Si3H8* + I* → SiH3SiH2SiH2* + HI* on Si-terminated Mo3Si(110) with an I precoverage of 5.9 per nm², slab cell with a surface area of 1.35 nm²
functional: RPBE//rev-vdW-DF2
remark: not checked against measurements; it may split as it lands
reaction energy (each species adsorbed separately): 0.62 eV

H-transfer step from adsorbed CHCHCHCHCHCH to the Pt(111) surface, CHCHCHCHCHCH* → CHCHCHCHCHC* + H*
functional: optB88-vdW//rev-vdW-DF2
remark: not checked against measurements
reaction energy (each species adsorbed separately): 0.03 eV